- RbAgCdCl4 in P2_1/m: r²SCAN+rVV10 distance to the next valence band 0.28 eV
- sulvanite-type copper niobium selenide: r2SCAN meta-GGA distance to the next valence band 0.00 eV
- La4Ti3O12 in R-3: r2SCAN meta-GGA distance to the next valence band 0.08 eV
- C12H8F2OS in P-1: r²SCAN+rVV10 distance to the next valence band 0.38 eV
- Na2ScBr5 in Cmcm: r²SCAN+rVV10 distance to the next valence band 0.10 eV
- BiGa2Al(BO3)4 in C2: r2SCAN meta-GGA distance to the next valence band 0.54 eV
- Tl2Ba(CO3)2 in R-3m: r2SCAN meta-GGA distance to the next valence band 0.01 eV
- Bi2MgO5 in P2_1/c: r2SCAN meta-GGA distance to the next valence band 0.00 eV